crystal & system & method & remark & log10 k$_b$ (s⁻¹ per site, unit coverages) at 300 °C \\
\hline
loss of one I atom from adsorbed AlHI to the Mo(110) surface, leaving AlH* and I* & - & harmonic transition-state theory on RPBE//rev-vdW-DF2 & - & 8.8 \\
decomposition of adsorbed NH$_2$ to adsorbed NH and adsorbed H on silicon-terminated tetragonal MoSi$_2$(112) with 16.9 extra silicon atoms preadsorbed per square nanometer & 1.24 nm² of surface per periodic cell & harmonic transition-state theory on r²SCAN+rVV10//rev-vdW-DF2 & the same calculation in rev-vdW-DF2 missed its lab check on clean surfaces' barriers; the surface itself rearranges; the layer rearranges into a lower form than its reference; the layer has a lower arrangement that the search missed; may be too fast, as any rise to the separated fragments isn't counted & -6.4 \\
elementary step *SiH$_2$I → *SiH$_2$ + *I on the Si/Ti-terminated (131) facet of TiSi$_2$ (C54 structure, a < b < c) & - & harmonic transition-state theory on r²SCAN+rVV10//rev-vdW-DF2 & the same calculation in rev-vdW-DF2 missed its lab check on barriers; no saddle was found on the path & 5.4 \\
the reaction SiHF* → SiH* + F* on Ru(0001) & - & harmonic transition-state theory on optB88-vdW//rev-vdW-DF2 & the same calculation in rev-vdW-DF2 missed its lab check on barriers; the barrier may be far too high, as the path may not begin at the reactant's lowest pose & 9.6 \\
surface step Si$_2$H$_6$* + Cl* → SiH$_3$SiH$_2$* + HCl* on an Rh(111) slab carrying 6.0 preadsorbed Cl atoms per nm² & 1.01 nm² of surface per periodic cell & harmonic transition-state theory on optB88-vdW//rev-vdW-DF2 & the same calculation in rev-vdW-DF2 missed its lab check on clean surfaces' barriers; a bond is so stretched that an adsorbate may be little more than its pieces; an adsorbed state may be short-lived; the path may rise further; only an estimate, as no saddle converged & -7.3 \\
the reaction Cu(dmap)* + H* → Cu* + Hdmap* on Al-terminated θ-CuAl2(001) & Hdmap: 1-dimethylamino-2-propanol, dmap: 1-dimethylamino-2-propoxide & harmonic transition-state theory on optB88-vdW//rev-vdW-DF2 & the same calculation in rev-vdW-DF2 missed its lab check on barriers; the surface itself rearranges; the saddle is only one stage's, and another may be higher; DFT didn't follow the whole path & 9.2 \\
Mo(NH$_2$)I$_4$* decomposition to Mo(NH$_2$)I$_3$* + I* over Mo/N-terminated β-Mo$_2$N(001) & - & harmonic transition-state theory on rev-vdW-DF2 & this method missed its lab check on barriers; the program warned about an electronic state; close to its periodic image, so may depend on the cell's size; no saddle, as the path falls straight to the products & 0.8 \\